First-principles data

1. fivefold-coordinated site on the α-AlF3 (01-12) surface, ligand transfer F* + GeCl4 → Cl* + GeFCl3, which hands Cl to a top Al atom (originally bonded to 5 F), lateral cell area of 1.92 nm²: ωB97M-V//r2SCAN+rVV10 (remark: not checked against measurements) energy of the most strongly bound state found (relative to the separated reactants) -1.05 eV
2. fluorinated monoclinic ZrO2(-111) surface at a F coverage of 18.0 nm⁻², ligand transfer F* + SnCl4 → Cl* + SnFCl3, which hands Cl to a top Zr atom (originally bonded to 5 F and 3 O), lateral cell area of 1.33 nm²: HSE06-D3(BJ)//r2SCAN+rVV10 (remark: not checked against measurements; the starting site has a lower form; the surface is metastable, as it has a lower form) energy of the most strongly bound state found (relative to the separated reactants) -0.84 eV